harmonic transition-state theory on r2SCAN+rVV10//rev-vdW-DF2 run on Ir(211) surface reaction *Ir(acac)3 → *Ir(acac)2 + *acac, acac: acetylacetonate (remark: the same calculation in rev-vdW-DF2 missed its lab check on barriers; DFT didn't follow the whole path) finished: log10 of the forward rate coefficient in s⁻¹ at 200 °C = 1.1, log10 of the forward rate coefficient in s⁻¹ at 300 °C = 3.3, log10 of the forward rate coefficient in s⁻¹ at 400 °C = 4.9, log10 of the reverse reaction rate per site in s⁻¹ at unit coverages and 300 °C = -30.6, log10 of the probability of reaction per surface impingement from the gas at 300 °C = 0.0
PW6B95-D3(BJ)//ωB97X-D3(BJ) run on protonolysis reaction SiCl4(g) + HN(CH3)2(g) → SiCl3N(CH3)2(g) + HCl(g) finished: enthalpy change of the reaction at 298 K = 10.8 kJ mol⁻¹
transition-state theory on r2SCAN+rVV10 run on clean Co(0001) surface, reaction Ru(tmm)(CO)3 → C7H5O3Ru* + H* (by C-H scission; Ru(tmm)(CO)3 = tricarbonyl(trimethylenemethane)ruthenium) at a full inhibitor layer of butanethiol (bound by BuSH → C4H9S* + ½ H2; 6.1 per nm²), less one molecule per cell,, supercell area 1.47 nm², p_gas = 10 Pa (remark: not checked against measurements; the top may be a constrained point on the way into the layer; with estimated vibrations) finished: log10 of the frequency factor for reaction of the adsorbed molecule in s⁻¹ at 250 °C = 12.2
ωB97M-V/SMD//B3LYP-D4 run on the aqueous cleavage of the Ti-N bond of Ti(OH)3-NH2 (a cluster model of the oxidised surface of a nitride of Ti) by HO2⁻ (keeping its O-O bond), 3 further explicit waters, etchant at 1 mol/L, a path on which the metal first binds the new group (remark: this method missed its lab check; the metal has fewer neighbors than in many solids, so may react far more easily than its film; the metal may hold too few waters; ωB97M-V's barriers on metals are below measured ones) finished: ΔG‡ at 25 °C (maximum rise in G from the reactants or any prior minimum) = 44.8 kJ mol⁻¹, log10 of the pseudo-first-order Eyring rate constant per bond in s⁻¹ at 25 °C and 1 mol/L etchant = 4.9
DFT-LDA run on wurtzite AlN with Zr on 18.8% of the cation sites and compensating vacancies on 6.25% of the cation sites, stress-free, one quasi-random Al36Zr9N48 cell (remark: the same calculation in r2SCAN+rVV10 missed its lab check) finished: thickness-extensional coupling factor squared, k_t² = 12.0 %
HSE run on BaRh2Ge2 (space group I4/mmm), r2SCAN structure finished: mean Fermi velocity vF = 7.49 ×10⁵ m/s
r2SCAN+rVV10//rev-vdW-DF2 run on breakdown of MoO(C6H6) already adsorbed on molybdenum (111) into MoO* and C6H6* (remark: this method puts whole depositions too far uphill) finished: reaction energy E_rxn, non-interacting separate adsorbates = 0.25 eV
RPBE + dilute-defect thermodynamics with r2SCAN vibrations run on nickel monoaluminide (NiAl) (space group #221), Al_{Ni} center (remark: not checked against measurements) finished: log₁₀ of the thermal-equilibrium defect concentration per lattice site at 400 °C at exact stoichiometry = -13.4, log₁₀ of the thermal-equilibrium defect concentration per lattice site at 400 °C for an 0.2 at.% Al excess = -8.4, log₁₀ of the thermal-equilibrium defect concentration per lattice site at 400 °C for an 0.2 at.% Ni excess = -15.9
LAK on r2SCAN geometries run on low-density a-InGaZnO4 model with ρ = 4.75 g·cm⁻³, O atom (bonded to 2 In, 1 Ga and 1 Zn at 1.95 to 2.24 Å), melt-quench model no. 4, without defects (remark: such values missed their lab check; a learned potential made the glass) finished: ¹⁷O QCC (C_Q) = 4.10 MHz
r2SCAN-D4//ωB97X-D3(BJ) run on product-complex minimum on the gas-phase potential energy surface for HF + Si(OCH3)(OSiH3)3 → CH3OH + SiF(OSiH3)3, singlet; second reactant: a molecular model of a methoxy group; surface modeled: silica (remark: not checked against measurements) finished: relative enthalpy at 298 K (vs. separated reactants) = -67.7 kJ mol⁻¹
r2SCAN-D4//ωB97X-D3(BJ) run on gas-phase ion-pair formation e⁻ + [InH3]2 → InH3⁺ (as loosely held pieces) + InH3⁻ + e⁻ (remark: not checked against measurements) finished: thermodynamic threshold (T = 0 K) = 9.85 eV
HSE06-D3(BJ)//r2SCAN+rVV10 run on alpha-cristobalite SiO2 (101) surface, single silanol coverage 4.9 /nm², reaction O-Sn(NMe2)3* + O → O-Sn(NMe2)2(NMeCH2)* + OH (hydrogen abstraction by a radical; following O-H* + Sn(NMe2)4 → O-Sn(NMe2)3* + HNMe2; the grafted Sn is bonded to one O of the surface), A = 1.63 nm² per surface cell (remark: not checked against measurements; other bonds change too) finished: ΔE_rxn from the separated reactants to the separated products = -0.76 eV